DFT results

Al₂GaNiRh₂Ti₃ (Amm2) by BLYP (remark: doubtful: it includes the strain energy of another functional's geometry) => E_form -0.7 eV per atom
AgAu₂CdBa (F222) by vdW-DF-cx => DOS within ~0.4 eV of EF 0.405 states/eV per atom